Calculated properties

interfacial N dangling bond backed by three Ga, with H added, in Si3N4 on the polar faces of GaN, 1.0 Å from the Si3N4/N-face GaN(000-1) interface (interface 2), on the GaN side by HISS (remark: one site in one model; the defect moves or rebonds away from this site; a lower structure may be missing; not checked against measurements) → binding energy relative to an isolated H atom with the Fermi level at midgap of GaN (positive = bound) 3.64 eV, H binding energy Eb (free-atom reference, positive if bound, EF at the GaN CBM) 1.61 eV
Si on Ga's site with added H near the interface of Al2O3 on cation-terminated In0.5Ga0.5As(001), 3.7 Å into the In0.5Ga0.5As from interface 1, the upper cation-terminated (001) face of In0.5Ga0.5As against Al2O3 by HSE06 (remark: one site in one model; includes a wider rearrangement of the stack; not checked against measurements) → energy gain on capture of a free H atom (positive if bound) without change of the charge state 0 2.29 eV
C on Si's site with added H near the interface of pseudomorphic Si0.75Ge0.25 on Si(001), 3.4 Å into the Si0.75Ge0.25 from interface 1 by HISS (remark: one site in one model; not checked against measurements) → energy gain on capture of a free H atom (positive if bound) without change of the charge state 0 1.81 eV, binding energy relative to an isolated H atom (positive if bound) with the Fermi level at the valence band maximum of Si0.75Ge0.25 1.85 eV, binding energy relative to an isolated H atom with the Fermi level at midgap of Si0.75Ge0.25 (positive = bound) 1.81 eV, H binding energy Eb (free-atom reference, positive if bound, EF at the Si0.75Ge0.25 CBM) 1.92 eV
N substituting for O, with H added, near the a-HfO2/a-InGaZn4O7 interface, at a depth of 6.7 Å in amorphous InGaZn4O7 from interface 1 by r2SCAN (remark: one site in one model; includes a wider rearrangement of the stack; an unsure charge correction; its depth differs with its charge; the passivant doesn't stay bonded at the defect; not checked against measurements) → energy gain on capture of a free H atom (positive if bound) without change of the charge state +5 3.53 eV, energy gain on capture of a free H atom (positive if bound) without change of the charge state +4 2.45 eV, H binding energy with EF at the valence band edge of a-InGaZn4O7 (free-atom reference, positive = bound) 4.77 eV
oxygen vacancy with incorporated hydrogen near the interface between amorphous La2O3 and the amorphous SiO2 beneath it, at a depth of 0.3 Å in amorphous SiO2 from interface 1 by HSE06 (remark: one site in one model; the passivant doesn't stay bonded at the defect; includes a wider rearrangement of the stack; an unsure charge correction; its depth differs with its charge; not checked against measurements) → H binding energy with EF at the valence band edge of a-La2O3 (free-atom reference, positive = bound) 4.48 eV
N substituting for O, with H added, near the a-Al2O3/a-InGa3Zn2O8 interface, at a depth of 0.2 Å in amorphous InGa3Zn2O8 from interface 1 by r2SCAN (remark: one site in one model; includes a wider rearrangement of the stack; the passivant doesn't stay bonded at the defect; not checked against measurements) → energy gain on capture of a free H atom (positive if bound) without change of the charge state +2 3.29 eV
H-decorated V_O near the interface between the (100) face of orthorhombic Hf0.5Zr0.5O2 and amorphous SiO2, in o-Hf0.5Zr0.5O2, 0.3 Å away from interface 2 by HSE06 (remark: one site in one model; the passivant doesn't stay bonded at the defect; includes a wider rearrangement of the stack; its depth differs with its charge; not checked against measurements) → binding energy (positive if bound) relative to a free H atom (Fermi level at the CBM of orthorhombic Hf0.5Zr0.5O2) 0.64 eV
H-decorated V_O near the interface between SiO2 and the polar GaN surfaces, interface 1, GaN (0001) (Ga face)/amorphous SiO2, d = 5.8 Å into the SiO2 by r2SCAN (remark: one site in one model; the passivant doesn't stay bonded at the defect; the defect moves or rebonds away from this site; not checked against measurements) → binding energy relative to an isolated H atom (positive if bound) with the Fermi level at the valence band maximum of GaN 4.38 eV, binding energy relative to an isolated H atom with the Fermi level at midgap of GaN (positive = bound) 3.20 eV